MVS predicts that Co7Ni2Cu (space group P3m1) (-3.6% uniaxial strain along [0001]) has a net magnetic moment μ of 1.40 μB per atom.
DFT (LDA) gives cubic CrIr3 (space group Pm-3m) (+1.5% uniaxial strain along [111]) a net magnetic moment μ of 0.26 μB per atom.
DFT-HSE06 predicts that tetragonal TiOF (space group P4_12_12) (on the lattice of VOF) has a net magnetic moment μ of 0.33 μB per atom.
DFT-r2SCAN predicts that monoclinic Na2AuCoO4 (space group Pm) (+2% biaxial strain in the (100) plane) has a net magnetic moment μ of 0.00 μB per atom.
DFT-HSE06 gives Co2Pd2Cu (space group I4mm) a net magnetic moment μ of 0.85 μB per atom.
DFT (LDA) gives tetragonal Mn2CoZnC (space group P4/mmm) a net magnetic moment μ of 0.66 μB per atom.
DFT-r2SCAN gives tetragonal Nb5Fe (space group P4/mmm) a net magnetic moment μ of 0.10 μB per atom.
DFT-PBEsol gives Fe3Ge (space group Pm-3m) (+3% biaxial strain in the (001) plane, other dimensions held) a net magnetic moment μ of 1.60 μB per atom. As measured, unstrained Fe3Ge (cubic L1_2 (ε1), Pm-3m) has a saturation moment per atom of 1.65 μB (0 K).
HSEsol gives cubic CmPd3 (space group Pm-3m) a net magnetic moment μ of 0.00 μB per atom.
DFT (LDA) gives 1T-VSe2 (space group P-3m1) (at 1 GPa) a net magnetic moment μ of 0.12 μB per atom.
DFT-HSE06 gives tetragonal CoCuSn (space group I4mm) (at 8 GPa) a net magnetic moment μ of 0.64 μB per atom.
LDA (VWN) gives tetragonal Pr2Fe2O3Se2 (space group I4/mmm) a net magnetic moment μ of 1.12 μB per atom.
DFT (LDA) predicts that monoclinic MoMnSe4 (space group C2/m) (on the lattice of CrMnSe4) has a net magnetic moment μ of 0.46 μB per atom.
PBEsol+U gives tetragonal Ba2CuSi2O7 (space group P-42_1m) a net magnetic moment μ of 0.08 μB per atom.
DFT-HSE06 predicts that orthorhombic Hf3Cr2In3 (space group Immm) (spins ferromagnetic) has a net magnetic moment μ of 0.67 μB per atom.
r2SCAN+rVV10 gives MnGeO2 (space group Cmc21) (+2% biaxial strain in the (010) plane, other dimensions held) a net magnetic moment μ of 0.00 μB per atom.
OFR2 gives trigonal W2Ru7Co (space group P3m1) a net magnetic moment μ of 0.07 μB per atom.
PBEsol+SOC gives UGeSe (space group I4/mmm) (+1.5% uniaxial strain along [001], other dimensions held) (remark: doubtful) a net magnetic moment μ of 0.45 μB per atom.
DFT-PBEsol gives WTi2O6 (space group P-31m) a net magnetic moment μ of 0.18 μB per atom.
DFT-PBEsol predicts that alpha-Sr2VO4 (space group I4/mmm) (-1.5% biaxial strain in the (100) plane, other dimensions held) has a net magnetic moment μ of 0.12 μB per atom.
rev-vdW-DF2 predicts that Fe3Co (space group P2/m) has a net magnetic moment μ of 2.29 μB per atom. In the lab, Fe3Co (phase not stated) shows a saturation moment per atom of 2.5 μB (approximate peak value of Fe-Co alloys near this composition).
DFT-r2SCAN predicts that BaSrTiRuO6 (space group F-43m) (+4.5% uniaxial strain along [111]) has a net magnetic moment μ of 0.20 μB per atom.
DFT-r2SCAN gives tetragonal RbV2S2O (space group P4/mmm) a net magnetic moment μ of 0.00 μB per atom.
DFT-r2SCAN gives BaFeSbO6 (space group P312) (spins ferromagnetic) a net magnetic moment μ of 0.33 μB per atom.